With r2SCANh, we obtain for CuGa15As15At (space group Cm) a density of 5.49 g/cm³ and an energy above competing phases of 47 meV/atom.

Calculations on TiPt3 (space group P63/mmc) with r²SCAN yield a density of 17.44 g/cm³, an energy above competing phases of 14 meV/atom, a cohesive energy of 6.34 eV/atom and a states at Fermi level of 0.24 per eV per atom.

Calculations on Cd<sub>2</sub>Pd<sub>2</sub>OsZr<sub>2</sub> (space group I4/mmm) with r²SCAN yield a density of 10.58 g/cm³, an energy above competing phases of 22 meV/atom, a cohesive energy of 4.78 eV/atom and a states at Fermi level of 0.44 per eV per atom.

Calculations on MgSiO<sub>3</sub> (space group P-1) with r²SCAN yield a density of 3.07 g/cm³, an energy above competing phases of 37 meV/atom and a cohesive energy of 6.01 eV/atom. Experiment gives MgSiO3 (enstatite, orthorhombic, Pbca) a density of 3.2 g/cm³.

Calculations on Be<sub>3</sub>ZnMgSe<sub>3</sub>S<sub>2</sub> (space group Cmc2<sub>1</sub>) with r2SCAN+rVV10 yield a density of 3.74 g/cm³, an energy above competing phases of 71 meV/atom and a cohesive energy of 4.01 eV/atom.

With r²SCAN, we obtain for Gd2NH3 (space group Pn-3m) a density of 7.11 g/cm³, an energy above competing phases of 139 meV/atom and a cohesive energy of 4.22 eV/atom.

Calculations on AlZn<sub>12</sub>MgLiGeF<sub>32</sub> (space group P1) with r2SCAN+rVV10 yield a density of 4.71 g/cm³, an energy above competing phases of 35 meV/atom and a cohesive energy of 4.00 eV/atom.

With r2SCAN+rVV10, we obtain for Ga12SbAs2P9 (space group P31m) a density of 4.55 g/cm³, an energy above competing phases of 32 meV/atom and a cohesive energy of 3.66 eV/atom.

With r²SCAN, we obtain for VBi<sub>25</sub>O<sub>40</sub> (space group C2) a density of 9.00 g/cm³, an energy above competing phases of 3 meV/atom and a cohesive energy of 4.02 eV/atom.

With r²SCAN, we obtain for YOBr (space group C2/m) a density of 4.58 g/cm³ and a cohesive energy of 5.93 eV/atom.

Calculations on InI<sub>3</sub>O<sub>9</sub> (space group R-3) with r²SCAN yield a density of 5.33 g/cm³, an energy above competing phases of -37 meV/atom and a cohesive energy of 3.04 eV/atom.

With HSE06+D3, we obtain for Ti<sub>6</sub>BiS<sub>13</sub>Br (space group R3) a density of 3.66 g/cm³ and an energy above competing phases of 118 meV/atom.

Calculations on In<sub>2</sub>Sr<sub>2</sub>S<sub>3</sub> (space group I2<sub>1</sub>3) with r2SCAN+rVV10 yield a density of 4.45 g/cm³, an energy above competing phases of 146 meV/atom and a cohesive energy of 4.11 eV/atom.

Calculations on AlGaNa<sub>2</sub>S<sub>4</sub> (space group I-42m) with r²SCAN yield a density of 2.82 g/cm³, an energy above competing phases of 44 meV/atom and a cohesive energy of 3.78 eV/atom.

With HSE06, we obtain for LiMn<sub>11</sub>Ge<sub>11</sub>O<sub>36</sub>C (space group P1) a density of 4.73 g/cm³ and an energy above competing phases of 46 meV/atom.

Calculations on SrCaSn (space group Pnma) with r²SCAN yield a density of 3.90 g/cm³, an energy above competing phases of -36 meV/atom and a cohesive energy of 3.19 eV/atom.